Computed values

With ωB97X-D3(BJ), we obtain for gaseous Rh(iPr-amd)(C2H4)⁺ (doublet, cation of: (N,N'-diisopropylacetamidinato)(ethylene)rhodium) a center-to-ligand d_min(Rh–N) of 1.885 Å, a longest Rh(center)–N(ligand) distance of 2.040 Å, a center-to-ligand d_min(Rh–C) of 2.165 Å, a longest Rh(center)–C(ligand) distance of 2.178 Å, a smallest C2H4-Rh-N angle of 110 degrees and a largest C2H4-Rh-N angle of 176 degrees.